Calculated properties

Calculations on a pair made of a substitutional C impurity at the O site and a substitutional C impurity at the O site (C$_{\mathrm{O}}$–C$_{\mathrm{O}}$) in monoclinic O$_{2}$Zr (charge -1, spin 1/2, on the O site with 4 Zr at a mean 2.21 Å and the O site with 3 Zr at a mean 2.09 Å, about C1 symmetry, nucleus: O with 3 Zr at 2.03 to 2.16 Å, 2.99 Å from the atom with the most spin) with DD-PBE0 on HSE06 geometries (remark: this charge is never the stable one) yield an isotropic ¹⁷O hyperfine constant A$_{iso}$ of -4.25 MHz, an axial component of the ¹⁷O hyperfine tensor, (A∥ − A$_{iso}$)/2 of -3.33 MHz, a ¹⁷O quadrupolar coupling constant C$_{Q}$ of -0.51 MHz and an atomic spin population (Voronoi partitioning) of 0.028 electrons.